DFT results

With r²SCAN+rVV10 on rescaled PBEsol geometries, we obtain for the step along [010] on the (100) surface of W in Im-3m (unreconstructed, one layer high, from the vicinal (501) surface with terraces 7.9 Å wide) (remark: such dipoles came out smaller than the few measured ones) a step dipole moment per period (positive if it lowers the work function) of 0.069 D.

Calculations on the step along the [12̄10] direction, of the type produced by an offcut toward (101̄0), on the (101̄1)-oriented surface of Co in P6₃/mmc (unreconstructed, terrace ending in a close pair of planes, one layer high, from the vicinal (20-21) surface with terraces 8.0 Å wide, lowest-energy edge termination in PBEsol, whose least coordinated atom is Co with 8 neighbours) with LDA on rescaled PBEsol geometries (remark: such dipoles came out smaller than the few measured ones) yield a step dipole moment per period (positive if it lowers the work function) of 0.037 D.

With LDA on rescaled PBEsol geometries, we obtain for the [11̄2] step on the (110) surface of Rh in Fm3̄m (unreconstructed, one layer high, from the vicinal (13 11 -1) surface with terraces 13.1 Å wide) (remark: rough, as it depends on the slab's thickness; such dipoles came out smaller than the few measured ones) a step dipole moment per period (positive if it lowers the work function) of 0.003 D.

Calculations on the [001] step on the (110) surface of Ir in Fm3̄m (unreconstructed, one layer high, from the vicinal (320) surface with terraces 6.8 Å wide) with r²SCAN+rVV10 on rescaled PBEsol geometries (remark: rough, as it depends on the slab's thickness; such dipoles came out smaller than the few measured ones) yield a step dipole moment per period (positive if it lowers the work function) of 0.001 D.